formula & space group & system & method & calculated direct gap E$_g$,dir [eV] & observed \\
\hline
NbOCl$_3$ & P4$_2$/mnm, No. 136 & biaxially strained by -3.6% in the (001) plane & PBE0 & 4.467 & - \\
LuSiGeNbO$_8$ & I-4m2, No. 119 & external pressure of 2 GPa & PBE & 3.076 & - \\
3C-SiC & - & (111) in-plane biaxial strain of +3%, no out-of-plane cell relaxation & PBE & 4.292 & unstrained SiC (3C, F-43m): smallest direct gap 6.0 eV (298 K) \\
ordered LaTa$_{0.5}$Nb$_{0.5}$O$_4$ & P2, No. 3 & uniaxially strained by -0.5% along [001] & PBE0 & 6.037 & - \\